Task: estimate the HSE06 result for Zn replacing Al (Zn_Al) in rhombohedral AlF3.
Answer: d_min(Zn–F), q = +1 1.88 Å, Zn dopant offset from the lattice site at q = +1 0.00 Å, d_min(Zn–F), q = 0 1.87 Å, Zn dopant offset from the lattice site at q = 0 0.00 Å, d_min(Zn–F), q = -1 1.98 Å and Zn dopant offset from the lattice site at q = -1 0.00 Å

Task: estimate the HSE06 result for interstitial Zn (Zn_i) in tetragonal MgF2.
Answer: d_min(Zn–F), q = 0 2.28 Å